{"formula": "melt-quenched amorphous InGaZnO4 (quench rate 270 K/ps)", "case": "In atom (neighbours O at 2.13, 2.15, 2.16, 2.18, 2.19 and 2.50 Å; nearest metal Zn at 2.98 Å; 4.76 Å from the defect) at an O vacancy (charge +1; the missing O was bonded to 1 In and 2 Zn; nearest metals Zn at 1.7 Å, In at 1.9 Å, Zn at 2.3 Å, In at 3.3 Å and Zn at 3.3 Å)", "xc": "HSE06 on r²SCAN geometries", "remark": "not checked against measurements; a learned potential made the glass; it may ionize in a larger cell; this method's Ga and In couplings were 30 to 70% too small in two measured radicals; the isotropic part lacks core polarization; this form is never the stable one in HSE06", "¹¹⁵In Fermi contact hyperfine coupling [MHz]": 119, "principal hyperfine parameter Aii of ¹¹⁵In (smallest in magnitude) [MHz]": 116, "principal value of A(¹¹⁵In) with the second-largest magnitude [MHz]": 116, "¹¹⁵In hyperfine coupling tensor principal component (largest in magnitude) [MHz]": 124}